Computed values

Zn3PI3 (space group No. 6), ε_[100] = -3.6%, uniaxial / HSE03 / calculated smallest valence-to-conduction band gap at the same k-point: 2.789 eV
TeP2O6F2 (space group No. 147), under biaxial strain of +0.5% in the (0001) plane / HSE06+D3 / calculated smallest valence-to-conduction band gap at the same k-point: 5.093 eV / strain energy per atom: -0.015 meV/atom / mean in-plane stress σ_∥ (positive = tensile): 0.260 GPa
In5GaN6 (space group No. 21) / PBE0 / calculated smallest valence-to-conduction band gap at the same k-point: 1.345 eV
SiSSe (space group Ima2), at 2 GPa / HSE06+D3 / calculated smallest valence-to-conduction band gap at the same k-point: 3.508 eV